rev-vdW-DF2 run on Mg_Zr in ZrSi2(021) (Si-terminated, site depth 1.1 Å), axes c < a < b finished: height of Mg above the clean surface's top atoms = -0.59 Å, displacement of Mg from the lattice site = 0.51 Å, distance from Mg to the nearest Si = 2.63 Å, Bader charge of Mg = 1.49 e, largest displacement of a host atom = 0.10 Å
rev-vdW-DF2 run on Mg_Ni defect at a site 2.0 Å under the (111) surface of ferromagnetically ordered Ni finished: height of Mg above the clean surface's top atoms = -1.95 Å, displacement of Mg from the lattice site = 0.05 Å, distance from Mg to the nearest Ni = 2.49 Å, Bader charge of Mg = 1.50 e, change in the slab's magnetic moment = -2.0 μB, largest displacement of a host atom = 0.10 Å